compound, space group, functional, atomic volume [Å³ per atom]
Nb₃Mo₂C (niobium molybdenum carbide), P2₁/m, r2SCAN meta-GGA, 15
AgV2O5, Pnma, r²SCAN+U, 14
MoSn₃As₆ (molybdenum tin arsenide), P2₁, r²SCAN+rVV10, 22
Sn2VO5, C2/c, r²SCAN+U+rVV10, 12
Ca4O3, P-3, r2SCAN meta-GGA, 17
Sc₂SnO₅ (scandium tin oxide), Cmcm, r²SCAN+rVV10, 13
AsTeF, P1̄, r²SCAN+rVV10, 24
Ti₃AlP₄ (titanium aluminum phosphide), Pm, r²SCAN+rVV10, 16
La₄Zn₅P (lanthanum zinc phosphide), Cmcm, r2SCAN meta-GGA, 25
FeNiSi, Pnma, r2SCAN meta-GGA, 11
Cu₂ZnSnO₄ (copper zinc tin oxide), Pbcn, r²SCAN+rVV10, 12
Zr-Mn-Au compound ZrMnAu₂, P4/nmm, r2SCAN meta-GGA, 18